- Ti3Al5 (C2/m), (111) surface: r²SCAN surface energy σ 1.79 J m-2
- Al8Si3C9 (R-3): r²SCAN crystallographic density D_x 3.11 g/cm^3, energy above the convex hull of competing phases 259 meV/atom, cohesion energy 5.55 eV atom⁻¹
- VWMn2Fe2AlSi (P-4m2), (111) surface, no spin: r²SCAN surface energy σ 3.48 J m-2
- Ga2NiW3C (Fd-3m): PBEsol shear modulus G 133 GPa, Young's modulus E 344 GPa
- In5Ti2(201) (P4/mbm), slab: large: RPBE DFT (RPBE) adsorption energy for H* -0.09 eV
- Ga2Se5 (C2/m): r²SCAN electron density-of-states effective mass 0.43 mₑ, DOS effective mass m_d* for holes 1.20 mₑ, ⟨m_h*⟩ (r²SCAN) 0.77 mₑ, minimum interband spacing to the next-higher band over near-edge electron states 0.30 eV, minimum directional electron effective mass 0.14 mₑ, electron effective mass in the heaviest direction 0.64 mₑ
- Y2WIr3 (R-3m), (01-15) surface: r²SCAN work function φ 3.73 eV
- strontium oxide (SrO) (P4/mnc): HSE06 calculated bandgap 3.96 eV [experiment: SrO (Fm-3m): band gap = 6.0 eV]
- CuCsSe2 (Cmcm): HSE06 calculated bandgap 1.24 eV
- Cu2CdSiTeSe3 (Cm), (111) surface: r²SCAN surface energy σ 0.39 J m-2
- BiAsO4 (I41/a): HSE06 calculated direct band gap 4.55 eV, calculated band gap in the presence of spin-orbit coupling 3.84 eV
- magnesium pyroarsenate (Mg2As2O7) (P2_1/c): an optimally tuned hybrid (PBE-based, with a spin-orbit correction) calculated E_g^dir − E_g (optimally tuned hybrid) 0.03 eV
- Zn2MgRb2Si2H12 (R-3m): r²SCAN electronic contribution to the dielectric constant from r2SCAN 2.92
- CuPt2B (Pnma): r²SCAN V/N 12.5 Å³ per atom
- Sn3V2Zr3N(10-10) (P6_3/mcm), slab: large: learned potential, on a structure that it relaxed and DFT didn't hydrogen adsorption energy predicted by a machine-learning interatomic potential on a structure optimised by the potential rather than by DFT -0.92 eV
- ordered AlSb0.75As0.25 (P-43m): an optimally tuned hybrid with spin-orbit coupling calculated bandgap 1.38 eV